Simulation summary

the reaction Rh(EtCp)(chd)* + O* → Rh(cyclo[CH2CHCHCHCHCH])(EtCp)* + OH* on Rh(211) (chd: 1,3-cyclohexadiene) was studied in harmonic transition-state theory on RPBE//rev-vdW-DF2 (remark: the barrier may be too low, as DFT didn't follow the whole path; a much lower path may exist), where its log10 of the forward rate constant in s⁻¹ at 200 °C, per site at unit coverages equals -2.2, its log10 of the forward rate constant in s⁻¹ at 300 °C, per site at unit coverages equals 0.5 and its log10 of the forward rate constant in s⁻¹ at 400 °C, per site at unit coverages equals 2.3.
the reaction Ru(Me-amd)2(CO)2* + O* → Ru(Me-amd)(CO)2* + CH3NC(CH3)(O)NCH3* on Ru(10-11) (Me-amd: N,N'-dimethylacetamidinate) was studied in harmonic transition-state theory on RPBE//rev-vdW-DF2 (remark: the saddle is only one stage's, and another may be higher; DFT didn't follow the whole path), where its log10 of the forward rate constant in s⁻¹ at 200 °C, per site at unit coverages equals -7.2, its log10 of the forward rate constant in s⁻¹ at 300 °C, per site at unit coverages equals -3.8, its log10 of the forward rate constant in s⁻¹ at 400 °C, per site at unit coverages equals -1.4 and its log10 of the backward rate constant in site⁻¹ s⁻¹ at 300 °C and unit coverages equals -5.2.
Within harmonic transition-state theory on RPBE//rev-vdW-DF2, the step in which adsorbed CCCCHO and adsorbed O react to give adsorbed CCCCO and adsorbed OH on Mo(110) is found to have a log10 of the forward rate constant in s⁻¹ at 200 °C, per site at unit coverages of -8.0, a log10 of the forward rate constant in s⁻¹ at 300 °C, per site at unit coverages of -4.3, a log10 of the forward rate constant in s⁻¹ at 400 °C, per site at unit coverages of -1.6 and a log10 of the backward rate constant in site⁻¹ s⁻¹ at 300 °C and unit coverages of 6.7.
Within harmonic transition-state theory on r²SCAN+rVV10//rev-vdW-DF2, the CNH* → NH* + C* step on silicon-terminated C54-TiSi2(111) (remark: the same calculation in rev-vdW-DF2 missed its lab check on barriers; the surface itself rearranges) is found to have a log10 k_fwd (s⁻¹) at 200 °C of 7.7, a log10 k_fwd (s⁻¹) at 300 °C of 8.7, a log10 k_fwd (s⁻¹) at 400 °C of 9.4 and a log10 of the backward rate constant in site⁻¹ s⁻¹ at 300 °C and unit coverages of -1.5.
Within harmonic transition-state theory on rev-vdW-DF2, the reaction AlH(acac)* → Al(acac)* + H* on Ir(111) (acac: acetylacetonate) (remark: this method missed its lab check on barriers; a stray imaginary mode, so a lower structure may lie near; no saddle was found on the path) is found to have a log10 k_fwd (s⁻¹) at 200 °C of 12.5, a log10 k_fwd (s⁻¹) at 300 °C of 12.7, a log10 k_fwd (s⁻¹) at 400 °C of 12.9 and a log10 of the backward rate constant in site⁻¹ s⁻¹ at 300 °C and unit coverages of 13.1.
Within harmonic transition-state theory on rev-vdW-DF2, the reaction AlClI2* → AlI2* + Cl* on Al-terminated Al3Ta(110) (remark: this method missed its lab check on barriers; no saddle was found on the path) is found to have a log10 k_fwd (s⁻¹) at 200 °C of 9.1, a log10 k_fwd (s⁻¹) at 300 °C of 10.0, a log10 k_fwd (s⁻¹) at 400 °C of 10.6, a log10 of the backward rate constant in site⁻¹ s⁻¹ at 300 °C and unit coverages of 13.1 and a log10 of the reactive sticking coefficient at 300 °C of 0.0.